First-principles data

| Compound | Symmetry | Case | Method | Result |
|---|---|---|---|---|
| (10-10) Pd2IrLa3Mg3 surface | P-62m | 6.5-Å-thick slab | GGA-PBEsol | average DOS within approximately ±0.2 eV of the Fermi level 0.727 states/eV per atom |
| AlWC2 | P3m1 | neutral Al on the C site (next to 1 Al and 3 W), 36-atom supercell | r2SCAN meta-GGA | average DOS within approximately ±0.4 eV of the Fermi level 0.314 states/eV per atom |
| LaNiBi | F-43m | neutral Ni-on-Bi antisite, 24-atom cell, from the pure elements | GGA-PBEsol | formation energy 3.4 eV |
| Cs3H2F | Immm | substitutional Ba impurity at the Cs site (site 2 of 2), 1 of 27 replaced | HSE06 hybrid DFT | calculated occupied-unoccupied gap 0.000 eV |